Computed values

PBEsol run on Mg₃Zn₃HfO₈ in C2/m, monoclinic finished: mean electron effective mass = 0.27 electron masses
HSE06 run on RbK₂ScBr₆ in R3, rhombohedral (remark: doubtful) finished: mean electron effective mass = 4.91 electron masses
HISS run on Sr₂Ca₂Zn₂BiAs₃ in Cm, monoclinic (remark: doubtful) finished: mean electron effective mass = 0.30 electron masses
PBEsol run on InGaAlP₃ in C222₁, orthorhombic finished: mean electron effective mass = 0.36 electron masses